DFT results

HSE06 run on Nb3MoCo3Al (P-6m2) finished: calculated E_g = 0.0 eV
TM run on B3 In1 N2 Sb2 (Pmm2, no. 25) finished: calculated E_g = 0.0 eV